DFT results

initially bare Ru(0001), after adsorbing 5.3 O per nm² (0.76 nm² cell) was studied in r²SCAN+rVV10 (remark: from a provisional projection), where its pre-modification mean ICOHP of the Ru-Ru back bonds that survive, at surface Ru that becomes bonded to 1 added O equals -1.57 eV and its post-modification mean ICOHP of surviving Ru-Ru back bonds at surface Ru bonded to 1 added O equals -1.46 eV.
RuAl(110) slab, initially bare, with I surface coverage of 8.0 atoms per square nanometre (simulation cell with a 1.00 nm² cross-section parallel to the surface) was studied in r²SCAN+rVV10 (remark: from a provisional projection; r2SCAN+rVV10's magnetism here may be an artefact), where its mean ICOHP in the starting surface of the aluminum–ruthenium back bonds that remain intact, surface Al subsequently bonded to 1 added I equals -1.89 eV and its ICOHP_avg,after of retained Al–Ru back bonds for surface Al coordinated by 1 added I equals -1.85 eV.